Formula & System & Functional & Remark & Solution energy (taking up bixbyite Sc2O3 and giving off monoclinic HfO2) [eV per Sc] & Change on doping in the vacuum-level step (face near the dopants minus far face) [eV] \\
\hline
free-standing HfO$_2$ slab (parent phase: tetragonal P42/nmc, orientation: (101), cation layers: 6) & indexing cell: 3.6 × 3.6 × 5.2 Å, surfaces: bare, defects per 45 Å² cell: 2 Sc_Hf and 1 V_O, dopant position: second cation layer & PBEsol on r2SCAN+rVV10 geometries & not checked against measurements; the doped film is only metastable & -0.144 & -0.85 \\